- CdPb3S4 (#12): GGA-PBEsol electron band mass 0.23 m_e
- Mg4MoO10Te (#38): rSCAN electron band mass 3.15 m_e
- Au2Cs3I (#71): LDA electron band mass 0.48 m_e
- AsIn3Te4Zn (#1): r²SCAN electron band mass 0.10 m_e
- Cs4Mg2SiSn (#38): r²SCAN electron band mass 0.32 m_e
- MgSiAs2 (Pna21): r²SCAN electron band mass 0.40 m_e
- AsBaHMg (#129): HSE06 electron band mass 0.55 m_e
- NbO4Sc (#12): r²SCAN electron band mass 1.03 m_e